Calculated properties

InTlAc₂ (Pm3̄m, No. 221) was studied in r2SCAN+rVV10, where its atomic volume equals 34.2 Å³/atom. Within r2SCAN+U, ZrNiSr₂O₆ (R3̄, No. 148) is found to have a net magnetic moment μ of 0.00 Bohr magnetons per atom. Sc₂Ca₃Si₃O₁₂ (Ia3̄d, No. 230) was studied in r2SCAN+U, scaled to measurement, where its Mn²⁺ emission energy (r2SCAN+U) equals 2.17 eV. SnScBa (I4/mmm, No. 139) was studied in PBE, where its formation energy from the elements equals -0.57 eV/atom. BiNbTa₂ (Pmm2, No. 25) (nonmagnetic calculation) was studied in r2SCAN+rVV10, where its density equals 12.65 g/cc, its cohesion energy equals 6.48 eV/atom and its density of states at the Fermi level equals 0.968 per eV per atom. The Heᵢ defect in AlZr₃N (Cmcm, No. 63) was studied in r2SCAN, where its interstitial helium binding energy equals -2.63 eV, its volume change on inserting one He atom equals 4.1 Å^3 and its ΔM_tot of the cell on adding one He atom equals 0.00 Bohr magnetons. Within r2SCAN, the (111) TlPd₆Sr₂ surface (C2/m, No. 12) is found to have a workfunction of 3.08 eV. Within PBEsol, GaP on GaAs at −1% strain, cation first is found to have a magnitude of the barrier-layer strain εb of 3.04 %. Within PBE0, Mo₂AlKO₈ (P3̄m1, No. 164) is found to have a formation energy from the elements of -2.29 eV/atom. CrGeTe₂ (P4/mmm, No. 123) was studied in r2SCAN+rVV10, where its density equals 6.43 g/cc, its energy above the convex hull of competing phases equals 140 meV per atom, its cohesion energy equals 3.38 eV/atom and its density of states at the Fermi level equals 0.24 per eV per atom. Within r2SCAN+rVV10, the (101̄1) Pd₃Ca₂Ge surface (R3̄m, No. 166) is found to have a workfunction of 2.90 eV. AlN: AlN with 1 C and 2 O added, and 2 N removed, structure bcf5d7 was studied in our DFT code (PBEsol), where its ΔE vs. initial structure equals -0.04 eV. Within r2SCAN, NbS (P4/nmm, No. 129) is found to have a formation energy from the elements of -0.91 eV/atom. Cs2NiF6 (Fm-3m) was studied in G₀W₀@r2SCAN, where its theoretical Eg,dir − Eg (G0W0, no excitonic effects) equals 0.11 eV. Within learned potential, on a structure that it relaxed and DFT didn't, the (111) Ga₃Pt surface (Cmcm, No. 63) is found to have a MLIP adsorption energy E_ads of O at the MLIP-relaxed geometry of -0.27 eV. the (001) PtCsSi surface (P4/nmm, No. 129) was studied in PBE, where its surface energy γ equals 0.06 J/m^2. Within RPBE, the (0001) Ni₃GeTe₂ surface (P6₃/mmc, No. 194) is found to have a ΔE_O (RPBE) of 2.29 eV, a RPBE adsorption energy of OOH of 4.55 eV and a difference in adsorption energy (O minus OOH) calculated with the RPBE functional of -2.26 eV. SnPtYLi (F4̄3m, No. 216) was studied in r2SCAN, where its net magnetic moment μ equals 0.00 Bohr magnetons per atom. Si: silicon with 1 C, 1 P and 1 H added, and 1 Si removed, in charge state +2, structure 2e40f3 was studied in our DFT code (PBEsol), where its ΔE vs. initial structure equals -1.96 eV. TiMgN₂ (R3̄m, No. 166) was studied in r2SCAN, where its density equals 4.26 g/cc, its energy above the convex hull of competing phases equals -119 meV per atom and its cohesion energy equals 5.56 eV/atom. Within r2SCAN, rock-salt CaSe (Fm-3m) is found to have a net magnetic moment μ of 0.00 Bohr magnetons per atom. ZnTe:P (N_P = 10^17 cm⁻³, T_growth = 700 °C, anion share = 0.3) was studied in VASP (PBEsol), where its decimal logarithm of the hole number density per cubic centimetre equals 17.69 and its supersaturation (μ − μ_sat) equals -0.944 eV. Within RPBE, the (112̄1) Fe2P-type NiCoP surface (remark: on the NiP side of (11−21), nearest to Co and P) is found to have a DFT-RPBE N₂ dissociation barrier starting from the gas-phase molecule of 2.44 eV, a dissociation barrier of adsorbed N₂ (RPBE) of 2.59 eV, a DFT-RPBE transition state energy for dissociative chemisorption of N₂ of 2.44 eV and a dissociative chemisorption energy of N₂ with fragments on neighbouring sites at the RPBE level of 0.97 eV. GaRbH₂ (Pnma, No. 62) was studied in HSE06, where its theoretical Eg^dir equals 2.19 eV.